According to PBE0-D3(BJ), gaseous NiCl2(tmeda) (tmeda: tetramethylethylenediamine) has an energy of the broken-symmetry singlet relative to the triplet of 69.0 kJ/mol.

According to scalar-relativistic r2SCAN, a neutral Ca atom interacting with a neutral As atom in vacuum (lowest-energy electronic solution found) has an energy of the next electron configuration found above the lowest (0.2 Å apart) of 0.68 eV, an energy of the next electron configuration found above the lowest (0.25 Å apart) of 0.60 eV, an energy of the next electron configuration found above the lowest (0.45 Å apart) of 0.04 eV, an energy of the next electron configuration found above the lowest (0.5 Å apart) of 0.67 eV, an energy of the next electron configuration found above the lowest (0.6 Å apart) of 0.01 eV and an energy of the next electron configuration found above the lowest (0.7 Å apart) of 0.50 eV.

According to DD-PBE0 on HSE06 geometries, Y on Si's site in beta-Si3N4 in P63/m (charge -2, spin 1/2, about Cs symmetry, nucleus: N with 3 Si at 1.71 to 1.76 Å, 3.25 Å from the atom with the most spin) (remark: this charge is never the stable one) has an isotropic ¹⁴N hyperfine coupling a of 49.7 MHz, an axial ¹⁴N hyperfine coupling b (A∥ = a + 2b) of 2.05 MHz, a quadrupole coupling eQVzz/h of ¹⁴N of -1.96 MHz and a net spin on the atom (in its Voronoi cell) of 0.078 electrons.

According to TASK, a missing gallium atom with added H near the interface of amorphous Al<sub>2</sub>O<sub>3</sub> on amorphous InGa<sub>3</sub>Zn<sub>2</sub>O<sub>8</sub> (distance from interface 1 into the amorphous InGa<sub>3</sub>Zn<sub>2</sub>O<sub>8</sub>: 2.2 Å) (remark: one site in one model; a metastable level in HSE06; the glass itself may hold the carrier; the defect moves or rebonds away from this site; includes a wider rearrangement of the stack; the same calculation in HSE06 missed its lab check) has a transition level above valence band of amorphous InGa3Zn2O8 (0/-1) of 0.57 eV.

According to r2SCAN ΔSCF on r2SCAN+rVV10 geometries, a Sn atom (in C6H20N3Sn, which has no bond to the surface; bonded to 3 N) of reacted Sn(NMe2)4 (split into C6H20N3Sn (with H2 from the slab, with no bond to the surface) and C2H7N (with H from the slab, with no bond to the surface)) on (111) surface of TiN with a full oxygen overlayer where the next nitrogen layer would lie and hydrogen on every third oxygen atom (coverage 1.08 × 10¹⁴ cm⁻²) (remark: not checked against measurements; an idealized termination; other products may be lower; the hole is probably overscreened in this small cell; a charge-transfer final state, so the main line may lie higher) has a core-level Sn 3d5/2 binding-energy shift (relative to Sn bonded to 4 N in gaseous Sn(NMe2)4, after adding the adsorbate-free surface's work function) of -1.40 eV and a final-state (screening) part of the Sn 3d5/2 shift (relative to Sn bonded to 4 N in gaseous Sn(NMe2)4, after adding the adsorbate-free surface's work function) of -1.15 eV.

At the rev-vdW-DF2 level, SiH<sub>2</sub>I<sub>2</sub>* dissociation to SiHI<sub>2</sub>* + H* on Si-terminated IrSi(011) (cell axes ordered b < a < c) (remark: not checked against measurements) shows a reaction energy (each species adsorbed separately) of -1.74 eV.

At the ωB97M-V/C-PCM//B3LYP-D4 with no outer waters level, the aqueous equilibrium [Cu(H2O)6]²⁺ + C2H3N4⁻ ⇌ [Cu(C2H4N4)(OH)(H2O)3]⁺ + 2 H2O (ligand, in any protonation state: 3-amino-1,2,4-triazole) (remark: the same calculation in ωB97M-V/SMD missed its lab check) shows a log10 of the binding constant at 25 °C of 19.3.

According to ωB97M-V//ωB97X-D3(BJ), the gas-phase dissociation i-Si4H10 → SiH(SiH3)2 + SiH3 (remark: not checked against measurements) has a bond dissociation energy at 0 K of 3.18 eV.

At the transition-state theory on rev-vdW-DF2//r2SCAN+rVV10 level, the reaction O-[C8H11O2Si]* + HfCp(NMe2)3 → O-Hf(C5H5)(NMe2)2* + [C8H11O2Si]NMe2 (HfCp(NMe2)3 = (cyclopentadienyl)tris(dimethylamido)hafnium) at a full inhibitor layer of trimethoxy(phenyl)silane (bound by SiPh(OMe)3 + H* → SiC8H11O2* + CH4O; 2.1 per nm²), less one molecule per cell, on non-crystalline SiO<sub>2</sub> with 4.1 surface OH groups per square nanometer (A = 1.45 nm², P = 10 Pa) (remark: not checked against measurements; an unconfirmed saddle; one patch of a glass that a learned potential made; the reference layer relaxed to a lower form; the slab has a lower form; with estimated vibrations) shows a log10 of the net rate per site in s⁻¹, ignoring competing reactions (150 °C) of -14.4, a log10 of the net rate per site in s⁻¹, ignoring competing reactions (250 °C) of -12.3 and a log10 of the net rate per site in s⁻¹, ignoring competing reactions (350 °C) of -10.8.

According to rev-vdW-DF2//r2SCAN+rVV10, the reaction MoCl5 → MoCl4* + Cl* at a full inhibitor layer of pyridine (bound by pyridine → C5H4N* + ½ H2; 4.7 per nm²) on bare W(110) (1.48 nm² cell) (remark: not checked against measurements; the inhibitors move aside, over an unknown barrier) has a reaction energy (from the separated reactants to the adsorbed products) of -1.30 eV.

According to PBE0-D3(BJ)//ωB97X-D3(BJ), the gas-phase ion-pair formation e⁻ + GaMe3(PMe3) → GaMe2(PMe3)⁺ + CH3⁻ + e⁻ (remark: not checked against measurements) has a thermochemical threshold energy at 0 K of 7.83 eV.

At the RPBE on r2SCAN+rVV10 geometries level, Ti adatom on free-standing graphene with a divacancy having 4 edge C atoms substituted by O (remark: the same calculation in r2SCAN+rVV10 missed its lab check; a lower state that displaces an atom of the sheet isn't counted) shows a binding energy (at its deepest site, against the free atom, positive if bound) of 3.80 eV and an energy relative to an adatom on the pristine sheet (at its deepest site) of -2.67 eV.

According to r2SCAN with HSE06 band edges, a Sb<sub>Hf</sub> center in hafnium silicate in #141 (using elemental reference phases for the atomic chemical potentials) (remark: not checked against measurements) has a formation energy with Fermi level in mid gap of 8.77 eV and a most stable charge with Fermi level in mid gap of -1 e.

According to DFT (r2SCAN), a N<sub>F</sub> center in rhombohedral aluminum fluoride (remark: this charge state isn't settled) has a Bader charge of the N atom (defect charge +3) of 0.67 e, a Bader charge of the N atom (defect charge +1) of -0.12 e, a Bader charge of the N atom (defect charge 0) of -0.85 e, a Bader charge of the N atom (defect charge -1) of -1.60 e and a Bader charge of the N atom (defect charge -2) of -2.30 e.

According to DFT (r2SCAN), a Te<sub>Si</sub>-B<sub>Si</sub> pair in diamond cubic silicon (charge 0, Cs but nearly C3v symmetry, atom: the defect's B, with 3 Si and 1 Te as neighbours) (remark: a nearby empty level may soften the modes too much) has an on-site force constant (stiffest axis, with all other atoms held) of 14.3 eV/Å², an on-site force constant (middle axis, with all other atoms held) of 13.7 eV/Å² and an on-site force constant (softest axis, with all other atoms held) of 5.58 eV/Å².

According to r2SCAN-D4//PBE0-D3(BJ), the gas-phase reaction TiCp(OMe)3 → TiCpH(OMe)2 + HCHO (remark: not checked against measurements) has a reaction enthalpy at 298 K of 226.0 kJ/mol.